Within HSE06 on r²SCAN geometries, P substituting for Ga at the Ga core of a 30° Shockley partial in GaAs (F-43m, cubic) (Burgers vector 1/6⟨112⟩, line along ⟨110⟩, glide plane (111), core structure: glide set, with its core atoms paired along the line, one defect per 16.0 Å of line) (remark: the same calculation in r2SCAN missed its lab check in Si; includes the potential of a charged line, which depends on the cell) is found to have a binding energy to the dislocation (positive = attractive) at a Fermi level 0.42 eV above the VBM of 1.68 eV and a binding energy to the dislocation (positive = attractive) at a Fermi level 1.27 eV above the VBM of 1.44 eV.

Boron interstitial at the 60-degree dislocation with a 1/2⟨110⟩ Burgers vector in Au (Fm-3m, cubic) (b = 1/2⟨110⟩, ξ ∥ ⟨110⟩, (111) glide plane, defect repeated periodically every 8.7 Å along the line) was studied in DFT (PBEsol) (remark: the same calculation in r2SCAN missed its lab check in other metals), where its E_b to the dislocation, positive if attractive equals 0.48 eV.

The Zn vacancy at the threading screw (c-type) dislocation in ZnO (P63mc) (Burgers vector [0001], line along [0001], lowest core structure found, one defect per 10.4 Å of line) was studied in HSE06 on r²SCAN geometries (remark: the same calculation in r2SCAN missed its lab check in Si), where its dislocation binding energy with the Fermi level at the middle of the band gap, positive if attractive, defect charge -2 in the bulk and 0 at the dislocation core equals 3.78 eV, its binding energy to the dislocation in charge state 0 (positive = attractive) equals 4.74 eV, its binding energy to the dislocation in charge state -1 (positive = attractive) equals 3.16 eV and its binding energy to the dislocation in charge state -2 (positive = attractive) equals 1.99 eV.

Within RPBE on PBEsol geometries, He_i at the pure screw dislocation, b = (1/2)⟨111⟩, in Ta (Im-3m, cubic) (1/2⟨111⟩ dislocation, line along ⟨111⟩, one defect every 8.5 Å along the dislocation) (remark: the same calculation in r2SCAN missed its lab check) is found to have an E_b to the dislocation, positive if attractive of 0.03 eV.

Within DFT (r2SCAN), sodium on the aluminum sublattice at a threading edge dislocation with b = 1/3⟨11-20⟩ in AlN (P63mc, hexagonal) (Burgers vector 1/3⟨11-20⟩, line along [0001], glide plane (1-100), core structure: 4 ring, one defect per 10.0 Å of line) (remark: this method missed its lab check in Si; the clean core has a lower form, which was corrected for) is found to have a binding energy to the dislocation in charge state -2 (positive = attractive) of 3.00 eV, a binding energy to the dislocation in charge state 0 (positive = attractive) of 3.29 eV and a binding energy to the dislocation in charge state -1 (positive = attractive) of 3.25 eV.

Within dielectric-dependent r²SCAN hybrid on r²SCAN geometries, Ag interstitial at the Zn-core 30° Shockley partial dislocation in ZnS (F-43m, cubic) (Burgers vector 1/6⟨112⟩, line along ⟨110⟩, glide plane (111), core structure: glide set, unreconstructed, one defect per 15.2 Å of line) (remark: the same calculation in r2SCAN missed its lab check in Si; includes the potential of a charged line, which depends on the cell) is found to have a binding energy to the dislocation in charge state +1 (positive = attractive) of 0.18 eV.

W on Si's site at the threading edge (a-type) dislocation in SiC (P63mc) (4H polytype, Burgers vector 1/3⟨11-20⟩, line along [0001], glide plane (1-100), lowest core structure found, one defect per 10.1 Å of line) was studied in DFT (r2SCAN) (remark: this method missed its lab check in Si; may not be converged with the cell's size; a better reconstructed core would probably bind less), where its binding energy to the dislocation (positive = attractive) at a Fermi level 0.69 eV above the VBM equals 3.57 eV and its binding energy to the dislocation (positive = attractive) at a Fermi level 1.38 eV above the VBM equals 4.14 eV.

Within HSE06 on r²SCAN geometries, Lomer edge dislocation with an Na interstitial in Si (Fd-3m, cubic) (Burgers vector 1/2⟨110⟩, line along ⟨110⟩, glide plane (001), core structure: 5/7 ring, one defect per 15.4 Å of line) (remark: the same calculation in r2SCAN missed its lab check; the crystal between the cell's cores is strongly sheared) is found to have a binding energy to the dislocation in charge state +1 (positive = attractive) of 1.63 eV.

Within HSE06 on r²SCAN geometries, B interstitial at the 30° Shockley partial dislocation in Ge (Fd-3m, cubic) (Burgers vector 1/6⟨112⟩, line along ⟨110⟩, glide plane (111), core structure: glide set, with its core atoms paired along the line, one defect per 16.1 Å of line) (remark: the same calculation in r2SCAN missed its lab check in Si; an electronic state is unsure) is found to have a dislocation binding energy with the Fermi level at the middle of the band gap, positive if attractive, defect charge +1 in the bulk and -1 at the dislocation core of 1.71 eV, a binding energy to the dislocation in charge state +1 (positive = attractive) of 1.11 eV and a binding energy to the dislocation in charge state -1 (positive = attractive) of 1.96 eV.

Al on Cd's site at the Te core of the Frank partial of interstitial type in CdTe (F-43m, cubic) (partial with b = 1/3⟨111⟩ bounding a (111) stacking fault, ξ ∥ ⟨110⟩, lowest-energy core of those found, 1 defect per 18.5 Å of line length) was studied in HSE06 on r²SCAN geometries (remark: the same calculation in r2SCAN missed its lab check in Si; includes the potential of a charged line, which depends on the cell), where its binding energy to the dislocation in charge state +1 (positive = attractive) equals 0.41 eV.

Substitutional Cd on the Al site at the Sb-core 90° Shockley partial in AlSb (F-43m, cubic) (Burgers vector 1/6⟨112⟩, line along ⟨110⟩, glide plane (111), core structure: glide set, with the double-period reconstruction, one defect per 17.5 Å of line) was studied in HSE06 on r²SCAN geometries (remark: the same calculation in r2SCAN missed its lab check in Si; includes the potential of a charged line, which depends on the cell), where its binding energy to the dislocation in charge state -1 (positive = attractive) equals 0.65 eV.

Nb_Cu at the 60° 1/2⟨110⟩ dislocation in Cu (Fm-3m, cubic) (b = 1/2⟨110⟩, ξ ∥ ⟨110⟩, (111) glide plane, defect repeated periodically every 7.6 Å along the line) was studied in r²SCAN on PBEsol geometries (remark: this method missed its lab check), where its E_b to the dislocation, positive if attractive equals 0.31 eV.